Computed values

Within r2SCAN, monoclinic (P21/c) ZrO2 with Sn on 6.25% of the cation sites (clamped to the polar phase's (001) plane at +2% biaxial strain, in its own lowest orientation, one quasi-random Zr30Sn2O64 cell) (remark: not checked against measurements) is found to have a minimum pseudocubic lattice parameter of 5.160 Å, an intermediate pseudocubic lattice parameter of 5.169 Å and a longest pseudocubic lattice parameter of 5.403 Å. Within harmonic transition-state theory on RPBE//rev-vdW-DF2, the reaction TiCl4* → TiCl3* + Cl* on Al-terminated γ-TiAl(110) precovered with 17.5 Al per nm² (cell cross-section 1.37 nm^2) (remark: DFT didn't follow the whole path; may be too fast, as any rise to the separated fragments isn't counted; the reactant is unbound in this method, so this means little) is found to have a log10 k_f(200 °C) in s⁻¹ of 11.3, a log10 k_f(300 °C) in s⁻¹ of 11.6 and a log10 k_f(400 °C) in s⁻¹ of 11.7. Within r²SCAN+rVV10, the ligand transfer F* + Hacac → acac* + HF, which hands acac to a top Li atom (originally bonded to 5 F) on LiF(100) (1.18 nm² cell) (remark: not checked against measurements) is found to have an adsorption energy E_ads prior to reaction, with negative values for exothermic adsorption of -0.67 eV. N_O in m-zirconia (O site with Zr coordination number 3 and average bond distance 2.09 Å, supercell moment 1 μB for charge 0, 0 μB for charge -1, metastable atomic arrangement for charge -1) was studied in HISS (remark: one charge is never the lowest (negative U); such barriers missed their lab check, and real ones can be far lower), where its classical e⁻ capture barrier (CCD curve crossing, q_initial = 0) equals 1.01 eV and its Marcus activation energy for electron capture by the defect in charge state 0 equals 0.89 eV. Within HSE06, Al on Hf's site next to Nb on Hf's site in monoclinic HfO2 (P21/c) (charge +1, spin 1/2, about C1 symmetry, nucleus: Hf with 7 O at 2.03 to 2.28 Å, 2.28 Å from the atom with the most spin) (remark: a lower, rearranged state exists; the isotropic part lacks core polarization) is found to have a ¹⁷⁷Hf isotropic hyperfine parameter a_iso of -14.7 MHz and a dipolar ¹⁷⁷Hf hyperfine coupling constant T (A∥ = a_iso + 2T) of -0.76 MHz. Within HSE06, B on N's site next to B on N's site in h-BN (P63/mmc) (at the measured lattice, charge +1, spin 1/2, about Cs symmetry, nucleus: B with 3 N at 1.40 to 1.43 Å, 3.83 Å from the atom with the most spin) (remark: in a test radical the isotropic part was over 25% off the all-electron value) is found to have an isotropic ¹¹B hyperfine coupling constant of -3.66 MHz and a b(¹¹B) (A∥ = a + 2b) of 0.63 MHz. Within r2SCAN, an In atom (neighbours O at 2.09, 2.12, 2.20, 2.22 and 2.44 Å; nearest metal In at 3.17 Å; 4.61 Å from the defect) at an O vacancy holding one H (charge 0; as H on metal; the missing O was bonded to 2 Ga and 1 Zn; nearest metals Zn at 1.8 Å, Ga at 2.0 Å, Ga at 2.8 Å, Ga at 3.7 Å and Ga at 4.0 Å) in low-density a-InGaZnO₄ (ρ = 5.24 g/cm³) (remark: not checked against measurements; a learned potential made the glass; this method's Ga and In couplings were 30 to 70% too small in two measured radicals; the isotropic part lacks core polarization; this form is never the stable one in HSE06) is found to have an isotropic hyperfine parameter a for In-115 of 55.0 MHz, a smallest-magnitude principal value of the ¹¹⁵In hyperfine tensor of 54.7 MHz, a middle eigenvalue of the In-115 hyperfine matrix (ordered by magnitude) of 54.8 MHz and a ¹¹⁵In hyperfine coupling tensor principal component (largest in magnitude) of 55.5 MHz. Within r²SCAN-D4//ωB97X-D3(BJ), the reactant complex of the gas-phase ligand exchange MoO(CH3)Cl3 + Al(CH3)3 → MoO(CH3)2Cl2 + Al(CH3)2Cl (singlet) (remark: not checked against measurements) is found to have a H − H(separated reactants) at 298 K of -35.3 kJ/mol. A surface W atom (bonded to 10 W, and to W of the adsorbate; level with the adsorbate-free surface's top heavy atom; one of 2 alike) beside reacted WOCl4 (split into ClOW (on W) and 3 × Cl (on W)) on bare W(110) surface (0.88 nm⁻² coverage) was studied in r²SCAN on r²SCAN+rVV10 geometries (remark: other products may be lower), where its initial-state Bader charge of W (no core hole) equals 0.08 e and its q_Bader(W) with the core hole (hole charge included) equals -0.56 e. surface-bound C₂H₅ on the mixed Al/Ru-terminated (110) plane of RuAl (cell cross-section 1.01 nm^2) was studied in rev-vdW-DF2, where its work function at an adsorbate density of 3.9 nm⁻² equals 3.04 eV, its adsorbate Bader charge, averaged over the adlayer, at 3.9 adsorbates/nm² equals -0.45 e, its work function at an adsorbate density of 4.9 nm⁻² equals 3.01 eV, its adsorbate Bader charge, averaged over the adlayer, at 4.9 adsorbates/nm² equals -0.40 e, its work function at an adsorbate density of 5.9 nm⁻² equals 3.75 eV and its adsorbate Bader charge, averaged over the adlayer, at 5.9 adsorbates/nm² equals -0.30 e. Within ωB97M-V/SMD//B3LYP-D4, the TaO(OH)₂-OTaO(OH)₂ + HF₂⁻ + NH₄⁺ reaction (aqueous, Ta-O cleavage, Ta₂O₅ cluster model) (microsolvated by 3 additional H2O, c(preassociated etchant) = 1 mol/L, entering ligand first adds to the metal center) (remark: this method missed its lab check; in ωB97M-V/SMD it lies below a neighboring minimum, so is no barrier from that side; includes the metal's uptake of water; the metal may hold too few waters; forms with a further bridge, which can be much lower, were left out) is found to have a Gibbs free energy of the first transition state (Ta-F bond formation and H transfer) relative to the separated reactants at 25 °C of -69.1 kJ/mol. Within PBEsol ΔSCF on HSE06 geometries, an O atom (bonded to 1 Si at 1.59 Å and 1 Ga at 1.79 Å with an angle of 121°; 3.0 Å from the defect's centre; 1.3 Å into the amorphous SiO2 from the interface at the N face (000-1) of GaN) at an N dangling bond (backed by three Ga) with O in place of the N (charge 0; 1.0 Å into the GaN from the interface at the N face (000-1) of GaN) in a stack of GaN capped with SiO₂ on its polar surfaces (remark: atoms' shifts narrowly missed their lab check; one small model of the interface) is found to have a ΔBE(O 1s) vs. the interior mean of defect-free amorphous SiO₂ of -1.18 eV, a ΔE_init(O 1s) relative to the mean binding energy inside defect-free a-SiO₂ of -0.31 eV and a final-state shift ΔE_FS(O 1s) vs. the mean line inside a-SiO₂ without the defect of -0.87 eV.